Computed values

Sr2ScGaO5 in Ima2, Mg on Ga's site by r2SCAN with HSE06 band edges (remark: further charges may be stable) => E(0/1-) - E_VBM 0.71 eV, E_CBM - E(0/1-) 3.79 eV
Pd₃Nb₂Se₈ in Pbam, no. 55, Ce incorporated on the Pd sublattice, at (x, y, z) = (0.14, 0.28, 0), Wyckoff 4g by HSE (remark: further charges may be stable) => E(1+/0) - E_VBM 0.73 eV, E_CBM - E(1+/0) 0.28 eV
Ti4Al2CN in P-3m1, (10-10) surface, ending in Al (out of Ti2Al) over 2 Ti (out of Ti2Al) and CN by r²SCAN => azimuthally averaged tensile surface stress 1.4 N/m
antifluorite Li2O, Zn on the Li site (ZnLi), in the growth that favours it most by r2SCAN with HSE06 band edges => formation energy in the +1 charge state with the Fermi level at the valence band maximum -2.20 eV, formation energy in the 0 charge state with the Fermi level at the valence band maximum 3.36 eV, formation energy in the -1 charge state with the Fermi level at the valence band maximum 9.29 eV, formation energy in the -2 charge state with the Fermi level at the valence band maximum 16.41 eV
monoclinic ZrO2 in P2_1/c, C–Ta complex (CO–TaZr) by r²SCAN (remark: the host may rearrange around C_O–Ta_Zr(+7); C_O–Ta_Zr(+7) may not be converged; C_O(+6) may not be converged) => E_b ((C(O)-Ta(Zr))^{7+} formed from C(O)^{6+} + Ta(Zr)^{1+}, positive means attraction) -1.04 eV
Nb3GaC in Cmcm, (0 1 0) surface, Ga termination above 2 Nb by r²SCAN => outward relaxation of surface Ga atoms relative to the slab center -0.01 Å
CaAl4 in I4/mmm, neutral Ca vacancy, Ca-rich by r²SCAN => formation energy of the unrelaxed defect 2.33 eV
CaAgSb in Pnma, Sr on Ag's site by HSE (remark: further charges may be stable) => E(1+/0) - E_VBM 0.40 eV, E_CBM - E(1+/0) 0.02 eV